ZrSi2 (zirconium silicide) (Cmcm, No. 63), S interstitial migration, stable configuration: substitutional S on the Si sublattice plus the ejected Si atom / r2SCAN (remark: not checked against measurements) / E_m along [100] (no ZPE): 1.11 eV / ZPE-corrected diffusion barrier along [100]: 1.10 eV